Computed values

cubic MgO (space group Fm-3m), substitutional cobalt impurity at the magnesium site, net spin 0 μB at charge +1 and 1 μB at charge 0, in a metastable form at charge 0 / HSE06 (remark: the spin is unsure; a lower electronic state was found) / ε(0/+1) − Ev: 2.49 eV / Ec − ε(0/+1): 4.05 eV
ferroelectric LiTaO3, substitutional gadolinium impurity at the tantalum site / r²SCAN with HSE06 band edges + a polaron self-interaction correction (remark: the host's gap is unsure; the carriers probably lie mostly on the host's atoms; 4f levels left out) / ε(-1/+2) − Ev: 1.18 eV / Ec − ε(-1/+2): 4.25 eV / ε(-2/-1) − Ev: 1.35 eV / Ec − ε(-2/-1): 4.09 eV
diamond cubic Si, silicon interstitial next to antimony at a substitutional site, net spin 1 μB at charge +2 and 0 μB at charge +1 / DD-r²SCAN (remark: it has rearranged away from the named sites; the pair isn't bound at some charges) / ε(+1/+2) − Ev: 0.27 eV / Ec − ε(+1/+2): 0.88 eV
rhombohedral perovskite LaAlO3, nitrogen interstitial / DD-RSH-CAM (remark: a lower state may be missing; the guest may have taken a host atom's site; r2SCAN misplaces the host's 4f levels; the host's gap may be too wide; this method missed its lab check) / ε(-3/-1) − Ev: 5.22 eV / Ec − ε(-3/-1): 1.19 eV